ZrTiSi2 [Pmn21], (100) surface, 3.7 Å film by PBE -> nearest-neighbor distance averaged over all atoms 2.524 angstrom, separation of the film's two opposite outermost atomic planes 2.108 angstrom, minimum interatomic distance 2.407 angstrom
tetragonal HfSnO4 [I4_1md, #109] by MACE-MPA-0 (machine-learned potential) -> E_f -2.73 eV atom⁻¹
cubic Hf3TaC4 [P-43m, #215] by PBEsol -> E_f -0.26 eV atom⁻¹
wurtzite zinc sulphide(11-20) surface, slab thickness = 3.8 Å by PBEsol -> valence band maximum below the vacuum level 6.44 eV; vs experiment: ZnS (phase not stated): ionisation energy = 7.5 eV (photothreshold)
L10 iron platinum, Au_Pt, +1.6% equibiaxial strain parallel to (001), Au doping level 6.25% by PBE -> mean density of states in a window of roughly ±0.4 eV centred on EF 0.777 states/eV per atom, DOS spin polarization near EF -52.40 %, total spin magnetic moment of the cell 53.87 Bohr magnetons, highest spin moment of any atom 3.001 Bohr magnetons
trigonal Sr2CaF6 [P-3m1, #164] by PW91 -> CBM effective mass 0.53 m_e
cubic Mg4Ag3Au [Im-3m, #229], Cu_Mg, sublattice concentration 1/16 by r2SCAN -> lattice parameter along the a axis 6.553 angstrom, mean dopant–neighbour distance over the 8 closest atoms 2.763 angstrom, per-atom volume change ΔV/V0 -1.340 %
Ta2WMo3C3N3 [P31m] by PET-OMat-S (machine-learned potential) -> mean atomic volume 10.4 Å3/atom
Ti3Ag [Pm-3m] by LDA (remark: doubtful: it includes the strain energy of another functional's geometry) -> E_f 0.05 eV atom⁻¹
monoclinic GeSiN2O(010) surface [Cc, #9], slab thickness = 11.3 Å by LDA (remark: doubtful: it includes the strain energy of another functional's geometry) -> surface energy 2.12 J/m^2
Mg3Si2GeP6 [P31m] by SevenNet-l3i5 (machine-learned potential) -> mean atomic volume 22.2 Å3/atom
TiTa2NbC4 [R3m] by r2SCAN -> lattice parameter along the a axis 3.142 angstrom, lattice constant c 30.73 angstrom
tetragonal Pd2LiBi(110) surface [P4/mmm, #123], slab thickness = 7.2 Å by PBEsol -> mean density of states in a window of roughly ±0.2 eV centred on EF 0.546 states/eV per atom
tetragonal Sr2HfTiO6 [I4/m, #87], Vac_Sr[0], supercell size: 40 atoms, reference: pure elements by r2SCAN (remark: doubtful) -> defect formation enthalpy ΔHf 9.60 eV
wurtzite magnesium sulphide by PBEsol -> highest zone-center phonon frequency of the computed cell 344.1 cm^-1
tetragonal LiCaMg2 [P4/mmm, #123], B_i[0], cell size N_atoms = 32 by PBE -> largest host-atom relaxation distance 0.075 angstrom
1T-platinum diselenide [P-3m1, #164], freestanding sheet, layer count 3 by PBE -> electron work function 4.65 eV
In3NP2 [P3m1], (11-20) surface, 5.9 Å film by PET-OMAD-S (machine-learned potential) -> surface energy 0.66 J/m^2
K2NaAlF6 [Fm-3m], Ca substituting for Na, 1 in 4 by PET-OMat-S (machine-learned potential) -> ΔE_sub -0.69 eV
monoclinic IrAl3(010) surface [C2/m, #12], slab thickness = 7.3 Å by PBEsol -> mean density of states in a window of roughly ±0.2 eV centred on EF 0.431 states/eV per atom
TiPtSe4 [C2/m] by PBE+D3(BJ) (remark: doubtful: the cell and its end members may not have kept one structure) -> ΔE_mix vs. P-3m1 PtSe2 and P-3m1 TiSe2 99.85 meV/atom
Sb2SeTe2 [R3m], sheet, 1 layer by PBE+D3(BJ) -> cleaving energy 0.48 J/m^2
monoclinic nickel diphosphide(001) surface, slab thickness = 9.7 Å by r2SCAN -> surface energy 1.83 J/m^2
orthorhombic TaMo(100) surface [Cmmm, #65], slab thickness = 6.5 Å by EAM (force field) -> surface energy 2.49 J/m^2